Computed values

crystal; space group; case; method; remark; total spin magnetic moment of the cell [Bohr magnetons]; largest on-site spin moment [Bohr magnetons]
hexagonal Ba4 O9 Ta2; P63/m; tantalum-site manganese, 1 of 4 replaced; BEEF-vdW; -; 2; 1.904
triclinic Hf3 O12 Sr4 Ti1; P-1; neutral missing strontium atom (8-fold site), supercell size: 40 atoms; DFT (PBEsol); doubtful: the moment doesn't fit the electron count, so bands are partly filled on this k-mesh; 0.924; 0.078
melilite-type K2CoV2O7; -; oxygen-site nitrogen (next to 2 V), 1 of 14 replaced; r2SCAN meta-GGA; -; 7; 2.703
half-Heusler NbIrGe; F-43m; neutral Li interstitial, 24-atom cell; HSE06 hybrid DFT; doubtful; 0.250; 0.034
triclinic O3 Sn1 Ti1; P-1; tin-site gallium, 1 of 6 replaced; r2SCAN+rVV10; -; 1; 0.164
cubic B6 O13 Zn4; I-43m; zinc-site gallium, 1 of 8 replaced; DFT-LDA; -; 1; 0.614
fluorite PuO2; -; neutral missing oxygen atom, supercell size: 24 atoms; r2SCAN meta-GGA; -; 34; 4.472
rhombohedral Al2 Ga1 In1 O6; R-3; neutral missing indium atom, supercell size: 40 atoms; DFT (PBEsol); -; 3; 0.270